Computed values

When a neutral Mg antisite on the Zn site in ordered Mg₀.₅Zn₀.₅O (P4̄m2, No. 115) (calculated in a cell of 32 atoms) is calculated with r2SCAN meta-GGA, the mean outward shift of the defect site's first shell of neighbours is -0.011 Å and the largest shift of a host atom is 0.020 Å.
We ran r2SCAN meta-GGA on a neutral vacancy on the Zn sublattice (site 3 of 5) in Sr₂IrZn₇ (P4̄m2, No. 115) (calculated in a cell of 30 atoms) and found that its mean outward shift of the defect site's first shell of neighbours is -0.046 Å and its largest shift of a host atom is 0.264 Å.